Simulation summary

Si(111) with a single hydrogen atom chemisorbed on each first-layer silicon atom, etch step (*Si)Ge(OH)3 + HCl(g) → *SiH + GeCl(OH)3(g) (HCl breaking the last Ge-Si back bond), in-plane cell area of 1.15 nm² / r2SCAN+rVV10 / zero-point correction to the activation barrier (from the adsorbed state) -0.05 eV / zero-point correction to the transition-state energy (relative to the separated reactants) 0.01 eV / zero-point correction to the adsorption energy before reaction 0.06 eV / zero-point correction to the reaction energy (from the separated reactants to the separated products) 0.03 eV